Calculated properties

Task: estimate the rev-vdW-DF2 result for the reaction Mo((CH3)3CN)2(N(CH3)2)N* → Mo((CH3)3CN)2(N(CH3)2)* + N* on Mo/N-terminated β-Mo2N(001).
Answer: transition-state Mo–N bond length for the bond being broken 3.30 Å, TS imaginary mode frequency with a frozen slab (absolute value) 156 1/cm, transition-state net Bader charge of the adsorbate -1.82 e and ZPE difference between transition state and initial state 0.01 eV

Task: estimate the rev-vdW-DF2 result for the reaction Mo((CH3)3CN)2(CH3NCH2)(N(CH3)2)* → Mo((CH3)3CN)2(N(CH3)2)* + CH3NCH2* on Si-terminated tetragonal MoSi2(112).
Answer: transition-state Mo–N bond length for the bond being broken 3.62 Å, TS imaginary mode frequency with a frozen slab (absolute value) 64 1/cm, transition-state net Bader charge of the adsorbate -1.62 e and ZPE difference between transition state and initial state -0.07 eV

Q: What does rev-vdW-DF2 give for the reaction Mo((CH3)3CN)2(N(CH3)2)* → Mo((CH3)3CN)2* + N(CH3)2* on Mo(321)?
A: The transition-state Mo–N bond length for the bond being broken is 3.05 Å, the TS imaginary mode frequency with a frozen slab (absolute value) is 181 1/cm, the transition-state net Bader charge of the adsorbate is -1.56 e and the ZPE difference between transition state and initial state is -0.06 eV.